Computed values

[PET-OMat-S (machine-learned potential)] TaIr2Co [Ama2, orthorhombic]: Hill-averaged shear modulus GH = 140.2 GPa, Hill-averaged Young's modulus = 359.5 GPa, ω_max(Γ) of the simulation cell = 226.6 1/cm, Poisson's ratio from the Hill-averaged bulk and shear moduli = 0.282, longitudinal sound velocity vl (polycrystalline) = 5.038 km s⁻¹, isotropic aggregate VS = 2.775 km s⁻¹
[optPBE-vdW] BeMgCdSSe2 [Pmn2_1, orthorhombic], (2,2) superlattice: effective mass of electrons = 0.20 m_0
[SevenNet-0 (machine-learned potential)] PdCuTe4 [P2/m]: bulk modulus K = 43 GPa
[r2SCAN meta-GGA] MoW [P4/mmm], 3 + 3 superlattice: calculated density = 14.73 g/cc, mean nearest-neighbour (NN) spacing = 2.735 angstrom, unit-cell parameter a = 3.159 angstrom, lattice constant c = 9.483 angstrom, average bond length from W to its 8 closest atoms = 2.739 angstrom, average bond length from Mo to its 8 closest atoms = 2.733 angstrom
[N12] NbAsP [Cm, monoclinic]: calculated band gap = 0.00 eV
[TPSS] PbAt2, freestanding sheet: electron affinity χ = 3.74 eV
[r2SCAN meta-GGA] LiCu2Pd2In [Imm2, orthorhombic], (1,1) superlattice: ΔHf = -0.30 eV/atom
[PET-OMat-S (machine-learned potential)] TiMnV4Mo2 [Pmmn], 2 + 2 superlattice: bulk modulus K = 184 GPa
[DFT (PBEsol)] HfTiAg2 [Pmm2, orthorhombic], (3,3) superlattice: DOS within ~0.4 eV of EF = 0.579 states/eV per atom
[MACE-MPA-0 (machine-learned potential)] TiIrRh [P2/m, monoclinic], (1,1) superlattice: bulk modulus K = 237 GPa
[PBEsol+DMFT] MnAl2Ge [P6_3/mmc, hexagonal]: calculated band gap = 0.00 eV
[DFT (PBEsol)] Co4Pt2Al3Ga3 [Pmmm, orthorhombic], (1,1) superlattice: ΔHf = -0.56 eV/atom
[WC] Li4Ag [I4/m]: calculated band gap = 0.00 eV
[MACE-MPA-0 (machine-learned potential)] Nb2Mo4Co3Ru3 [Pmm2, orthorhombic], (1,1) superlattice: Hill-averaged shear modulus GH = 44.89 GPa, Hill-averaged Young's modulus = 126.5 GPa, Poisson's ratio from the Hill-averaged bulk and shear moduli = 0.408, longitudinal sound velocity vl (polycrystalline) = 5.371 km s⁻¹, isotropic aggregate VS = 2.115 km s⁻¹, elastic-constant Debye temperature TD = 292.8 K
[PET-OMat-S (machine-learned potential)] ScNbC2 [P6_3/mmc, hexagonal]: elastic modulus C44 = 90.97 GPa, ω_max(Γ) of the simulation cell = 556.4 1/cm, Poisson's ratio from the Hill-averaged bulk and shear moduli = 0.301, longitudinal sound velocity vl (polycrystalline) = 7.599 km s⁻¹, isotropic aggregate VS = 4.056 km s⁻¹, elastic-constant Debye temperature TD = 589.9 K
[PBEsol+DMFT] Y2PdAg [Fm-3m, cubic]: maximum long-time d-shell magnetic moment in the paramagnetic phase = 0.017 Bohr magnetons, largest unscreened (instantaneous) d-shell local moment = 0.744 Bohr magnetons, quasi-particle mass in units of the bare band mass = 1.004